Crystal; System; Method; Remark; Vacuum potential energy step change from the unmodified surface, relative to the deep-slab potential [eV]
Si(100)-(2×1) passivated with one H per dimer atom, in which 6.8 H/nm² have been swapped for I; 1.18 nm² supercell; RPBE//r2SCAN+rVV10; r2SCAN+rVV10 missed its lab check on level shifts; 0.39
initially bare HfO2(-111) (monoclinic phase) + 1.5 HF/nm² adsorbed; 1.31 nm² supercell; RPBE//r2SCAN+rVV10; -; -0.01
OH-covered am-SiO2 in a rearranged geometry, with 2.8 × 10¹⁴ OH/cm² replaced by Cl; 1.45 nm² supercell; RPBE//r2SCAN+rVV10; "a rebuilt layer, which a real surface needn't reach; one patch of a glass that a learned potential made"; 0.75